r²SCAN+rVV10 run on polar orthorhombic (Pca21) Hf0.5Zr0.5O2 with Sr on 3.12% of the cation sites and compensating vacancies on 1.56% of the O sites, clamped to the polar phase's (001) plane at +1% biaxial strain, in its own lowest orientation, one quasi-random Zr16Hf15SrO63 cell finished: Bader charge of Sr (average) = 1.59 e, Bader charge of Hf (average) = 2.73 e, Bader charge of Zr (average) = 2.69 e, Bader charge of O (average) = -1.36 e